Relaxed structures from a DFT study of these cases:
- (cyclopentadienyl)indium adsorbed on a full inhibitor layer of (dimethylamino)trimethylsilane (bound by SiMe3(NMe2) + H* → SiC3H9* + C2H7N; 2.5 per nm²) on amorphous HfO2 with 6.7 OH per nm²
- the reaction O-H* + InCp → O-In* + CpH (InCp = (cyclopentadienyl)indium) at a full inhibitor layer of (dimethylamino)trimethylsilane (bound by SiMe3(NMe2) + H* → SiC3H9* + C2H7N; 2.5 per nm²) on amorphous HfO2 with 6.7 OH per nm²
- the reaction O-[C3H9Si]* + InCp → O-In* + [C3H9Si]C5H5 (InCp = (cyclopentadienyl)indium) at a full inhibitor layer of (dimethylamino)trimethylsilane (bound by SiMe3(NMe2) + H* → SiC3H9* + C2H7N; 2.5 per nm²) on amorphous HfO2 with 6.7 OH per nm²
- (cyclopentadienyl)indium adsorbed on a full inhibitor layer of (dimethylamino)trimethylsilane (bound by SiMe3(NMe2) + H* → SiC3H9* + C2H7N; 2.5 per nm²), less one molecule per cell, on amorphous HfO2 with 6.7 OH per nm²
- the reaction O-H* + InCp → O-In* + CpH (InCp = (cyclopentadienyl)indium) at a full inhibitor layer of (dimethylamino)trimethylsilane (bound by SiMe3(NMe2) + H* → SiC3H9* + C2H7N; 2.5 per nm²), less one molecule per cell, on amorphous HfO2 with 6.7 OH per nm²
- the reaction O-[C3H9Si]* + InCp → O-In* + [C3H9Si]C5H5 (InCp = (cyclopentadienyl)indium) at a full inhibitor layer of (dimethylamino)trimethylsilane (bound by SiMe3(NMe2) + H* → SiC3H9* + C2H7N; 2.5 per nm²), less one molecule per cell, on amorphous HfO2 with 6.7 OH per nm²

They can include metastable forms and reference structures, such as a clean host or a free molecule. Learned potentials proposed many of the starting structures, and made any amorphous part.

A slab (C14H43Hf28InO63Si3), relaxed in r2SCAN+rVV10 with the first 49 atoms held:
152
Lattice="11.0452 0 0 -0.3012 10.8186 0 0 0 30" pbc="T T F"
H 3.936 6.808 6
O 4.147 7.473 6.655
H 0.503 1.544 7.021
H 2.618 3.776 7.005
O 1.034 0.885 7.479
O 1.971 3.436 7.627
H 6.892 8.544 7.691
O 1.544 9.102 7.87
O 9.528 8.735 8.066
Hf 3.057 7.979 8.209
H 4.377 10.627 8.22
O 2.018 6.307 8.3
O 4.565 9.685 8.312
O 6.901 8.257 8.61
Hf -0.088 9.996 8.559
O 10.165 4.413 8.75
Hf 2.333 1.742 8.914
O 4.261 1.958 8.916
Hf 1.026 4.792 8.981
H 6.879 6.044 8.958
O 9.872 0.572 9.287
O 6.962 5.309 9.578
O 7.571 2.533 9.751
Hf 8.725 8.243 9.782
O 1.72 0.124 9.932
Hf 5.617 9.168 10.042
O 1.548 3.061 10.13
Hf 8.717 4.309 10.109
O 3.958 7.954 10.117
Hf 5.618 2.347 10.356
O 9.403 6.454 10.389
O 10.53 9.066 10.431
O 5.564 0.263 10.567
Hf 8.797 1.012 10.78
O 7.66 9.826 10.836
O 0.983 5.385 10.872
O 5.046 4.194 10.951
O 6.887 7.56 10.973
O 9.74 2.813 11.216
Hf 6.206 5.764 11.69
O 1.466 8.172 11.661
Hf 0.733 10.249 11.7
Hf -0.152 6.857 11.828
Hf 0.517 3.438 11.92
O 7.726 4.499 11.956
O 4.279 2.079 12.061
O 6.846 1.814 12.203
Hf 3.387 7.977 12.179
O 5.192 9.052 12.168
O 9.963 0.183 12.265
O 4.174 6.125 12.345
O 0.996 1.494 12.355
Hf 5.178 0.306 12.644
O 10.286 5.046 12.599
O 2.784 10.195 12.571
Hf 4.035 3.955 12.81
O 9.405 8.102 12.799
Hf 7.38 8.694 12.751
O 2.063 4.017 13.154
O 6.744 6.891 13.468
O 6.712 10.464 13.49
Hf 7.487 3.149 13.58
O 5.808 4.318 13.588
O 0.44 9.916 13.734
O 0.383 6.88 13.925
Hf 10.776 1.07 13.998
O -0.066 3.162 14.206
O 2.995 8.106 14.247
O 8.847 1.742 14.319
O 4.505 0.006 14.558
Hf 10.239 5.158 14.586
Hf 10.138 8.611 14.749
O 3.854 2.789 14.796
O 8.296 4.699 14.833
Hf 2.252 10.075 14.753
O 6.474 1.886 14.923
H 5.755 4.885 14.922
O 7.933 8.763 14.861
O 1.537 1.243 15.091
Hf 1.866 3.342 15.106
O 3.225 5.238 15.137
Hf 7.882 0.152 15.168
Hf 7.45 6.669 15.374
Hf 1.901 6.818 15.386
O 9.605 10.533 15.402
O 9.488 6.847 15.633
O 0.764 5.031 15.821
O 5.857 5.326 15.847
Hf 4.827 1.47 15.912
O 0.987 8.644 15.868
O 3.356 0.028 16.681
O 6.626 0.235 16.838
Hf 4.191 4.89 16.909
O 6.779 7.481 17.043
O 2.6 3.422 17.15
O 2.905 6.583 17.227
H 2.675 0.276 17.314
H 0.126 1.535 17.387
O 5.156 2.99 17.401
H 10.52 3.183 17.529
H 6.084 3.101 17.64
H 6.131 7.023 17.595
H 8.263 8.81 17.907
C 0.06 2.412 18.039
H 2.811 7.049 18.067
H 7.68 4.141 18.155
H 10.713 8.064 18.218
H 9.078 10.38 18.164
Si 6.628 10.612 18.419
Si 1.747 3.044 18.533
H 2.115 9.099 18.473
C 8.264 9.727 18.496
O 5.038 5.661 18.565
H 8.272 5.723 18.612
H 5 8.734 18.581
H 10.546 2.116 18.933
H 7.954 1.966 19.038
C 7.763 4.834 18.998
H 4.266 10.294 18.966
H 1.078 5.361 19.081
C 0.269 8.032 19.114
C 5.164 9.685 19.09
H 2.374 0.7 19.236
C 1.57 8.579 19.249
H 3.756 1.799 19.293
C 7.159 1.337 19.446
C 2.683 1.722 19.478
H 6.254 1.938 19.531
H 8.472 9.455 19.535
C 1.627 4.565 19.587
H 8.418 4.368 19.739
H 2.616 4.955 19.845
Si 6.129 5.378 19.755
H 6.952 7.693 20.078
H 5.293 9.494 20.157
C -0.079 7.426 20.344
H 7.459 1.061 20.462
H 4.937 3.296 20.466
H 1.112 4.347 20.526
H 10.045 6.9 20.55
H 2.523 1.845 20.553
C 2.031 8.298 20.562
C 6.511 6.929 20.72
In 0.033 9.974 20.853
C 5.407 4.145 20.963
H 2.991 8.582 20.967
H 5.616 7.345 21.186
C 1.012 7.585 21.238
H 7.227 6.701 21.516
H 6.163 3.756 21.649
H 4.637 4.638 21.564
H 1.063 7.209 22.249

A slab (C14H43Hf28InO63Si3), relaxed in r2SCAN+rVV10 with the first 49 atoms held:
152
Lattice="11.0452 0 0 -0.3012 10.8186 0 0 0 30" pbc="T T F"
H 3.936 6.808 6
O 4.147 7.473 6.655
H 0.503 1.544 7.021
H 2.618 3.776 7.005
O 1.034 0.885 7.479
O 1.971 3.436 7.627
H 6.892 8.544 7.691
O 1.544 9.102 7.87
O 9.528 8.735 8.066
Hf 3.057 7.979 8.209
H 4.377 10.627 8.22
O 2.018 6.307 8.3
O 4.565 9.685 8.312
O 6.901 8.257 8.61
Hf -0.088 9.996 8.559
O 10.165 4.413 8.75
Hf 2.333 1.742 8.914
O 4.261 1.958 8.916
Hf 1.026 4.792 8.981
H 6.879 6.044 8.958
O 9.872 0.572 9.287
O 6.962 5.309 9.578
O 7.571 2.533 9.751
Hf 8.725 8.243 9.782
O 1.72 0.124 9.932
Hf 5.617 9.168 10.042
O 1.548 3.061 10.13
Hf 8.717 4.309 10.109
O 3.958 7.954 10.117
Hf 5.618 2.347 10.356
O 9.403 6.454 10.389
O 10.53 9.066 10.431
O 5.564 0.263 10.567
Hf 8.797 1.012 10.78
O 7.66 9.826 10.836
O 0.983 5.385 10.872
O 5.046 4.194 10.951
O 6.887 7.56 10.973
O 9.74 2.813 11.216
Hf 6.206 5.764 11.69
O 1.466 8.172 11.661
Hf 0.733 10.249 11.7
Hf -0.152 6.857 11.828
Hf 0.517 3.438 11.92
O 7.726 4.499 11.956
O 4.279 2.079 12.061
O 6.846 1.814 12.203
Hf 3.387 7.977 12.179
O 5.192 9.052 12.168
O 9.959 0.179 12.267
O 0.99 1.49 12.346
O 4.173 6.12 12.344
Hf 5.17 0.303 12.643
O 10.288 5.043 12.595
O 2.787 10.193 12.563
Hf 4.04 3.961 12.809
O 9.401 8.1 12.794
Hf 7.379 8.697 12.751
O 2.074 3.985 13.156
O 6.738 6.891 13.471
O 6.701 10.461 13.496
Hf 7.487 3.141 13.585
O 5.807 4.306 13.593
O 0.442 9.909 13.734
O 0.378 6.886 13.918
Hf 10.783 1.067 13.994
O -0.065 3.16 14.209
O 2.997 8.111 14.238
O 8.854 1.739 14.309
O 4.481 0.044 14.552
Hf 10.23 5.159 14.578
Hf 10.137 8.605 14.749
O 8.291 4.693 14.828
Hf 2.248 10.087 14.767
O 6.485 1.882 14.946
O 3.871 2.81 14.922
H 5.77 4.855 14.938
O 7.94 8.766 14.854
O 1.564 1.236 15.065
Hf 1.868 3.344 15.118
O 3.215 5.229 15.115
Hf 7.898 0.149 15.163
Hf 7.434 6.668 15.373
Hf 1.91 6.82 15.365
O 9.617 10.531 15.396
O 9.471 6.841 15.629
O 0.757 5.05 15.804
O 5.867 5.294 15.863
O 0.986 8.633 15.875
Hf 4.86 1.435 15.961
O 3.104 10.774 16.697
O 6.687 0.226 16.857
Hf 4.179 4.846 16.892
O 6.702 7.536 16.992
H 10.43 2.681 17.1
O 2.486 3.534 17.193
O 2.967 6.616 17.181
H 0.382 1.249 17.388
O 5.078 2.934 17.479
H 6.056 7.079 17.546
H 2.594 10.708 17.512
C 0.028 2.181 17.835
H 5.948 3.013 17.885
H 3.118 7.209 17.923
H 7.643 4.249 17.982
H 8.298 8.73 18.002
H 9.184 10.275 18.027
H 1.268 8.394 18.239
H 0.079 5.386 18.283
Si 1.408 3.29 18.44
Si 6.771 10.656 18.436
H 8.269 5.808 18.488
C 8.374 9.702 18.491
O 4.991 5.626 18.566
H 10.433 1.93 18.687
H 5.04 8.901 18.724
H 8.11 2.065 18.798
C 7.77 4.904 18.85
C 0.672 4.888 19.053
H 4.424 10.504 19.126
C 1.569 8.718 19.227
C 5.292 9.844 19.209
C 7.421 1.427 19.356
H 1.45 5.577 19.381
H 0.517 10.673 19.387
H 8.452 4.407 19.545
H 8.654 9.545 19.539
H 2.884 1.608 19.557
H 6.52 1.999 19.575
Si 6.164 5.407 19.693
C 2.335 2.506 19.848
C 1.173 9.938 19.831
H 0.026 4.684 19.912
H 2.923 7.096 19.993
H 6.952 7.74 19.976
C 2.42 8.043 20.145
H 7.892 1.208 20.319
H 3.054 3.221 20.254
H 5.448 9.653 20.272
H 5.206 3.234 20.518
C 6.521 6.979 20.628
H 1.652 2.233 20.657
C 5.586 4.155 20.959
H 5.621 7.393 21.087
C 1.769 10.013 21.112
In 0.017 8.008 21.163
C 2.539 8.844 21.305
H 7.242 6.776 21.426
H 6.393 3.889 21.646
H 4.777 4.589 21.554
H 1.968 0.007 21.816
H 3.131 8.61 22.177

A slab (C14H43Hf28InO63Si3), relaxed in r2SCAN+rVV10 with the first 49 atoms held:
152
Lattice="11.0452 0 0 -0.3012 10.8186 0 0 0 30" pbc="T T F"
H 3.936 6.808 6
O 4.147 7.473 6.655
H 0.503 1.544 7.021
H 2.618 3.776 7.005
O 1.034 0.885 7.479
O 1.971 3.436 7.627
H 6.892 8.544 7.691
O 1.544 9.102 7.87
O 9.528 8.735 8.066
Hf 3.057 7.979 8.209
H 4.377 10.627 8.22
O 2.018 6.307 8.3
O 4.565 9.685 8.312
O 6.901 8.257 8.61
Hf -0.088 9.996 8.559
O 10.165 4.413 8.75
Hf 2.333 1.742 8.914
O 4.261 1.958 8.916
Hf 1.026 4.792 8.981
H 6.879 6.044 8.958
O 9.872 0.572 9.287
O 6.962 5.309 9.578
O 7.571 2.533 9.751
Hf 8.725 8.243 9.782
O 1.72 0.124 9.932
Hf 5.617 9.168 10.042
O 1.548 3.061 10.13
Hf 8.717 4.309 10.109
O 3.958 7.954 10.117
Hf 5.618 2.347 10.356
O 9.403 6.454 10.389
O 10.53 9.066 10.431
O 5.564 0.263 10.567
Hf 8.797 1.012 10.78
O 7.66 9.826 10.836
O 0.983 5.385 10.872
O 5.046 4.194 10.951
O 6.887 7.56 10.973
O 9.74 2.813 11.216
Hf 6.206 5.764 11.69
O 1.466 8.172 11.661
Hf 0.733 10.249 11.7
Hf -0.152 6.857 11.828
Hf 0.517 3.438 11.92
O 7.726 4.499 11.956
O 4.279 2.079 12.061
O 6.846 1.814 12.203
Hf 3.387 7.977 12.179
O 5.192 9.052 12.168
O 9.964 0.182 12.263
O 4.176 6.125 12.347
O 0.997 1.494 12.352
Hf 5.179 0.307 12.643
O 10.285 5.045 12.598
O 2.784 10.194 12.57
Hf 4.036 3.955 12.808
O 9.403 8.104 12.798
Hf 7.379 8.691 12.753
O 2.065 4.016 13.155
O 6.742 6.889 13.469
O 6.713 10.463 13.49
Hf 7.484 3.151 13.581
O 5.806 4.317 13.589
O 0.438 9.913 13.732
O 0.382 6.879 13.925
Hf 10.777 1.069 13.995
O -0.067 3.159 14.201
O 2.991 8.104 14.247
O 8.848 1.744 14.315
O 4.501 0.015 14.554
Hf 10.235 5.156 14.584
Hf 10.134 8.61 14.749
O 3.854 2.793 14.813
O 8.292 4.696 14.838
Hf 2.252 10.076 14.752
O 6.472 1.886 14.923
H 5.746 4.886 14.931
O 7.931 8.76 14.863
O 1.542 1.238 15.082
Hf 1.863 3.339 15.104
O 3.22 5.243 15.142
Hf 7.886 0.157 15.165
Hf 7.447 6.667 15.379
Hf 1.894 6.818 15.387
O 9.606 10.533 15.396
O 9.484 6.843 15.627
O 0.759 5.028 15.817
Hf 4.83 1.467 15.917
O 5.847 5.324 15.854
O 0.98 8.645 15.871
O 3.076 10.816 16.675
O 6.649 0.249 16.844
Hf 4.175 4.883 16.913
O 6.787 7.479 17.054
O 2.575 3.423 17.15
O 2.877 6.575 17.241
H 0.068 1.541 17.302
H 2.741 0.152 17.378
O 5.131 2.979 17.422
H 10.446 3.183 17.49
H 6.131 7.017 17.594
H 6.05 3.084 17.692
H 8.337 8.825 17.905
C -0.003 2.403 17.974
H 2.785 7.022 18.09
H 9.137 10.407 18.129
H 7.671 4.101 18.166
H 0.656 8.642 18.197
Si 6.686 10.624 18.417
Si 1.68 3.025 18.5
H 5.049 8.759 18.543
C 8.331 9.753 18.478
O 5.028 5.67 18.557
H 8.233 5.709 18.563
H 10.494 2.078 18.865
H 7.997 1.984 19.049
C 7.749 4.822 18.985
H 4.337 10.321 18.961
H 0.995 5.33 19.06
C 5.222 9.692 19.082
H 2.2 0.662 19.195
C 0.741 8.264 19.209
H 3.642 1.692 19.272
C 2.564 1.664 19.446
C 7.21 1.344 19.454
H 8.552 9.505 19.521
H 6.299 1.935 19.55
C 1.53 4.529 19.574
H 9.793 7.337 19.565
H 8.425 4.398 19.733
Si 6.114 5.365 19.746
H 2.845 8.78 19.77
H 2.508 4.919 19.873
C 10.783 7.568 19.929
C 1.901 8.318 20.029
H 6.964 7.666 20.106
H 5.338 9.473 20.146
H 4.914 3.272 20.407
H 7.516 1.059 20.466
H 2.4 1.789 20.52
H 0.981 4.297 20.49
C 6.497 6.903 20.732
C 5.367 4.118 20.927
C 0.271 7.202 21.189
H 5.594 7.329 21.175
In 0.096 9.81 21.196
C 1.607 7.663 21.252
H 4.575 4.606 21.504
H 7.189 6.665 21.546
H 6.102 3.726 21.634
H 10.801 6.641 21.955
H 2.29 7.526 22.078

A slab (C9H38Hf28O63Si3), relaxed in r2SCAN+rVV10 with the first 49 atoms held:
141
Lattice="11.0452 0 0 -0.3012 10.8186 0 0 0 30" pbc="T T F"
H 3.936 6.808 6
O 4.147 7.473 6.655
H 0.503 1.544 7.021
H 2.618 3.776 7.005
O 1.034 0.885 7.479
O 1.971 3.436 7.627
H 6.892 8.544 7.691
O 1.544 9.102 7.87
O 9.528 8.735 8.066
Hf 3.057 7.979 8.209
H 4.377 10.627 8.22
O 2.018 6.307 8.3
O 4.565 9.685 8.312
O 6.901 8.257 8.61
Hf -0.088 9.996 8.559
O 10.165 4.413 8.75
Hf 2.333 1.742 8.914
O 4.261 1.958 8.916
Hf 1.026 4.792 8.981
H 6.879 6.044 8.958
O 9.872 0.572 9.287
O 6.962 5.309 9.578
O 7.571 2.533 9.751
Hf 8.725 8.243 9.782
O 1.72 0.124 9.932
Hf 5.617 9.168 10.042
O 1.548 3.061 10.13
Hf 8.717 4.309 10.109
O 3.958 7.954 10.117
Hf 5.618 2.347 10.356
O 9.403 6.454 10.389
O 10.53 9.066 10.431
O 5.564 0.263 10.567
Hf 8.797 1.012 10.78
O 7.66 9.826 10.836
O 0.983 5.385 10.872
O 5.046 4.194 10.951
O 6.887 7.56 10.973
O 9.74 2.813 11.216
Hf 6.206 5.764 11.69
O 1.466 8.172 11.661
Hf 0.733 10.249 11.7
Hf -0.152 6.857 11.828
Hf 0.517 3.438 11.92
O 7.726 4.499 11.956
O 4.279 2.079 12.061
O 6.846 1.814 12.203
Hf 3.387 7.977 12.179
O 5.192 9.052 12.168
O 9.961 0.182 12.264
O 0.993 1.492 12.349
O 4.172 6.122 12.346
Hf 5.175 0.304 12.643
O 10.288 5.045 12.597
O 2.785 10.195 12.567
Hf 4.037 3.957 12.81
O 9.404 8.102 12.799
Hf 7.379 8.695 12.752
O 2.068 4.002 13.155
O 6.738 6.892 13.469
O 6.707 10.463 13.493
Hf 7.49 3.145 13.582
O 5.808 4.311 13.587
O 0.44 9.914 13.733
O 0.383 6.883 13.922
Hf 10.778 1.069 13.994
O -0.067 3.162 14.206
O 2.995 8.108 14.244
O 8.85 1.739 14.311
O 4.497 0.022 14.555
Hf 10.235 5.16 14.582
O 8.294 4.695 14.828
Hf 10.137 8.611 14.752
Hf 2.249 10.082 14.759
O 6.484 1.886 14.939
O 3.863 2.802 14.855
H 5.763 4.863 14.928
O 7.934 8.764 14.86
O 1.545 1.241 15.081
Hf 1.861 3.344 15.111
O 3.214 5.235 15.132
Hf 7.89 0.149 15.169
Hf 7.442 6.663 15.373
Hf 1.899 6.828 15.381
O 9.611 10.533 15.398
O 9.479 6.842 15.625
O 0.761 5.044 15.816
Hf 4.845 1.454 15.933
O 5.86 5.299 15.854
O 0.988 8.645 15.87
O 3.376 0.001 16.683
O 6.653 0.216 16.848
Hf 4.18 4.861 16.895
O 6.75 7.487 17.025
O 2.538 3.454 17.169
O 2.922 6.593 17.215
H -0.014 1.637 17.262
H 2.739 0.153 17.387
H 10.368 3.285 17.404
O 5.105 2.957 17.451
H 6.114 7.013 17.578
H 6.007 3.046 17.782
C 10.948 2.512 17.915
H 8.327 8.771 17.94
H 3.034 7.13 18.002
H 7.636 4.146 18.091
H 9.129 10.355 18.094
Si 6.688 10.584 18.425
Si 1.577 3.118 18.488
O 5.008 5.672 18.545
C 8.335 9.712 18.489
H 8.238 5.711 18.589
H 5.079 8.702 18.604
H 10.373 2.202 18.794
H 0.91 5.448 18.919
H 4.322 10.262 18.944
H 7.95 1.986 18.979
C 7.726 4.814 18.953
C 5.222 9.661 19.102
H 2 0.765 19.228
C 7.214 1.321 19.437
H 3.468 1.75 19.355
C 2.384 1.755 19.492
C 1.401 4.668 19.504
H 8.592 9.497 19.532
H 6.288 1.878 19.581
H 8.384 4.33 19.679
Si 6.099 5.351 19.73
H 2.373 5.048 19.831
H 6.948 7.645 20.118
H 5.326 9.49 20.175
H 7.589 1.064 20.433
H 4.871 3.267 20.355
H 0.8 4.48 20.398
H 2.189 1.888 20.559
C 6.49 6.871 20.735
C 5.353 4.086 20.89
H 5.598 7.29 21.206
H 4.585 4.57 21.501
H 7.197 6.616 21.53
H 6.094 3.658 21.569

A slab (C9H38Hf28O63Si3), relaxed in r2SCAN+rVV10 with the first 49 atoms held:
141
Lattice="11.0452 0 0 -0.3012 10.8186 0 0 0 30" pbc="T T F"
H 3.936 6.808 6
O 4.147 7.473 6.655
H 0.503 1.544 7.021
H 2.618 3.776 7.005
O 1.034 0.885 7.479
O 1.971 3.436 7.627
H 6.892 8.544 7.691
O 1.544 9.102 7.87
O 9.528 8.735 8.066
Hf 3.057 7.979 8.209
H 4.377 10.627 8.22
O 2.018 6.307 8.3
O 4.565 9.685 8.312
O 6.901 8.257 8.61
Hf -0.088 9.996 8.559
O 10.165 4.413 8.75
Hf 2.333 1.742 8.914
O 4.261 1.958 8.916
Hf 1.026 4.792 8.981
H 6.879 6.044 8.958
O 9.872 0.572 9.287
O 6.962 5.309 9.578
O 7.571 2.533 9.751
Hf 8.725 8.243 9.782
O 1.72 0.124 9.932
Hf 5.617 9.168 10.042
O 1.548 3.061 10.13
Hf 8.717 4.309 10.109
O 3.958 7.954 10.117
Hf 5.618 2.347 10.356
O 9.403 6.454 10.389
O 10.53 9.066 10.431
O 5.564 0.263 10.567
Hf 8.797 1.012 10.78
O 7.66 9.826 10.836
O 0.983 5.385 10.872
O 5.046 4.194 10.951
O 6.887 7.56 10.973
O 9.74 2.813 11.216
Hf 6.206 5.764 11.69
O 1.466 8.172 11.661
Hf 0.733 10.249 11.7
Hf -0.152 6.857 11.828
Hf 0.517 3.438 11.92
O 7.726 4.499 11.956
O 4.279 2.079 12.061
O 6.846 1.814 12.203
Hf 3.387 7.977 12.179
O 5.192 9.052 12.168
O 9.961 0.182 12.266
O 4.176 6.123 12.346
O 0.995 1.492 12.351
Hf 5.184 0.308 12.645
O 10.287 5.046 12.598
O 2.783 10.19 12.572
Hf 7.385 8.7 12.746
Hf 4.04 3.957 12.809
O 9.404 8.102 12.79
O 2.072 4.003 13.154
O 6.742 6.892 13.471
O 6.713 10.466 13.479
Hf 7.483 3.147 13.584
O 5.804 4.315 13.598
O 0.439 9.913 13.735
O 0.37 6.889 13.929
Hf 10.781 1.069 13.997
O -0.07 3.162 14.203
O 2.99 8.097 14.246
O 8.85 1.741 14.315
O 4.504 0.006 14.554
Hf 10.218 5.162 14.581
O 8.281 4.69 14.832
Hf 10.134 8.607 14.751
O 7.943 8.776 14.844
Hf 2.254 10.069 14.756
O 6.465 1.876 14.907
O 3.859 2.797 14.87
H 5.762 4.845 14.972
O 1.541 1.244 15.088
Hf 1.86 3.343 15.111
Hf 7.897 0.148 15.156
O 3.216 5.23 15.155
Hf 7.409 6.676 15.37
Hf 1.891 6.818 15.389
O 9.615 10.537 15.406
O 9.449 6.845 15.627
O 0.755 5.039 15.795
Hf 4.846 1.443 15.931
O 5.86 5.281 15.894
O 0.986 8.638 15.874
O 3.091 10.801 16.68
O 6.715 0.29 16.863
Hf 4.161 4.836 16.925
O 6.579 7.629 16.896
O 2.503 3.438 17.19
O 2.869 6.553 17.25
H 2.741 0.143 17.37
H 0.681 1.001 17.522
O 5.102 2.934 17.46
H 5.944 7.184 17.469
H 6.012 3.046 17.758
H 10.422 4.024 17.932
H 7.722 4.593 17.976
H 2.977 7.098 18.032
H 9.178 10.1 18.038
H 8.028 8.747 18.1
Si 7.193 0.101 18.449
H 8.645 2.114 18.35
H 8.216 6.218 18.443
C 0.987 1.332 18.52
Si 1.607 3.099 18.559
H 0.413 5.28 18.589
O 4.962 5.628 18.585
C 8.296 9.702 18.551
C 0.136 4.228 18.689
C 7.806 5.28 18.825
H 1.724 0.625 18.916
H 4.907 9.568 19.033
C 7.907 1.723 19.058
H 0.112 1.249 19.172
H 4.927 0.47 19.312
H 7.177 2.508 19.253
C 5.361 10.484 19.416
H 8.543 4.855 19.508
H 8.579 9.537 19.595
H 10.716 4.084 19.67
Si 6.172 5.583 19.692
H 6.537 8.02 19.911
H 8.433 1.558 20.004
H 3.568 2.679 20.003
C 2.697 3.334 20.044
H 3.061 4.361 20.125
H 5.564 10.353 20.481
H 5.672 3.272 20.558
C 6.274 7.212 20.594
H 2.143 3.102 20.958
C 5.88 4.255 20.981
H 5.328 7.467 21.077
H 7.044 7.17 21.37
H 6.768 4.163 21.613
H 5.039 4.513 21.629

A slab (C14H43Hf28InO63Si3), relaxed in r2SCAN+rVV10 with the first 49 atoms held:
152
Lattice="11.0452 0 0 -0.3012 10.8186 0 0 0 30" pbc="T T F"
H 3.936 6.808 6
O 4.147 7.473 6.655
H 0.503 1.544 7.021
H 2.618 3.776 7.005
O 1.034 0.885 7.479
O 1.971 3.436 7.627
H 6.892 8.544 7.691
O 1.544 9.102 7.87
O 9.528 8.735 8.066
Hf 3.057 7.979 8.209
H 4.377 10.627 8.22
O 2.018 6.307 8.3
O 4.565 9.685 8.312
O 6.901 8.257 8.61
Hf -0.088 9.996 8.559
O 10.165 4.413 8.75
Hf 2.333 1.742 8.914
O 4.261 1.958 8.916
Hf 1.026 4.792 8.981
H 6.879 6.044 8.958
O 9.872 0.572 9.287
O 6.962 5.309 9.578
O 7.571 2.533 9.751
Hf 8.725 8.243 9.782
O 1.72 0.124 9.932
Hf 5.617 9.168 10.042
O 1.548 3.061 10.13
Hf 8.717 4.309 10.109
O 3.958 7.954 10.117
Hf 5.618 2.347 10.356
O 9.403 6.454 10.389
O 10.53 9.066 10.431
O 5.564 0.263 10.567
Hf 8.797 1.012 10.78
O 7.66 9.826 10.836
O 0.983 5.385 10.872
O 5.046 4.194 10.951
O 6.887 7.56 10.973
O 9.74 2.813 11.216
Hf 6.206 5.764 11.69
O 1.466 8.172 11.661
Hf 0.733 10.249 11.7
Hf -0.152 6.857 11.828
Hf 0.517 3.438 11.92
O 7.726 4.499 11.956
O 4.279 2.079 12.061
O 6.846 1.814 12.203
Hf 3.387 7.977 12.179
O 5.192 9.052 12.168
O 9.959 0.179 12.269
O 4.18 6.125 12.344
O 0.994 1.488 12.361
Hf 5.179 0.31 12.645
O 10.286 5.043 12.598
O 2.785 10.191 12.575
Hf 7.386 8.704 12.742
Hf 4.041 3.961 12.824
O 9.406 8.104 12.788
O 2.067 3.99 13.139
O 6.751 6.893 13.465
O 6.713 10.467 13.483
Hf 7.491 3.149 13.583
O 5.813 4.312 13.608
O 0.444 9.915 13.736
O 0.366 6.89 13.925
Hf 10.777 1.063 14.004
O -0.071 3.157 14.207
O 3.013 8.1 14.247
O 8.848 1.734 14.321
O 4.516 -0.001 14.56
Hf 10.236 5.169 14.581
Hf 10.148 8.601 14.745
Hf 2.263 10.058 14.75
O 3.845 2.747 14.815
O 8.293 4.7 14.83
O 7.949 8.771 14.837
O 6.475 1.884 14.928
H 5.78 4.863 14.966
O 1.53 1.233 15.116
Hf 1.866 3.323 15.089
O 3.258 5.186 15.06
Hf 7.89 0.143 15.163
Hf 7.423 6.695 15.358
Hf 1.939 6.799 15.402
O 9.611 10.528 15.417
O 9.466 6.849 15.644
O 0.789 5.037 15.78
Hf 4.841 1.452 15.926
O 5.866 5.322 15.883
O 1.004 8.634 15.862
O 3.107 10.778 16.693
O 6.684 0.261 16.871
Hf 4.129 4.92 16.875
O 6.563 7.668 16.872
O 2.541 3.464 17.165
O 2.915 6.566 17.186
H 2.746 0.175 17.357
O 5.118 3.004 17.415
H 6.039 7.11 17.458
H 6.057 3.143 17.584
H 0.897 0.938 17.737
H 9.129 1.796 17.829
H 10.422 3.781 17.761
H 7.791 4.862 17.778
H 10.495 7.202 18.091
H 8.998 9.812 18.126
H 0.959 9.307 18.236
Si 7.259 0.314 18.433
H 7.824 2.8 18.449
H 0.232 5.167 18.425
H 8.202 6.467 18.377
Si 1.663 3.166 18.549
C 0.062 4.099 18.549
H 7.64 8.759 18.497
C 8.329 1.844 18.577
O 5.016 5.76 18.587
C 1.277 1.345 18.681
C 7.877 5.472 18.685
In 3.597 7.885 18.754
C 8.104 9.712 18.75
H 2.146 0.766 19.01
C 10.815 7.688 19.003
C 0.556 8.78 19.09
H 5.093 1.136 19.322
H 8.673 5.033 19.288
H 0.499 1.182 19.432
H 10.605 3.928 19.506
C 5.818 0.372 19.613
H 8.818 1.874 19.556
Si 6.27 5.551 19.642
H 4.994 10.232 19.641
H 8.446 9.701 19.79
C 2.666 3.682 20.029
H 2.908 4.748 20.025
H 3.605 3.13 20.083
H 5.952 3.103 20.078
C 10.385 7.289 20.378
H 6.51 7.943 20.353
H 9.292 7.311 20.472
C 0.701 9.158 20.495
H 6.156 0.602 20.628
H 10.681 6.261 20.629
C 6.106 4.002 20.674
C 6.333 6.984 20.843
H 2.103 3.474 20.943
H 1.291 9.991 20.853
H 7.029 3.864 21.247
C -0.001 8.3 21.26
H 5.283 4.078 21.387
H 5.405 7.064 21.416
H 7.142 6.826 21.564
H -0.082 8.31 22.338
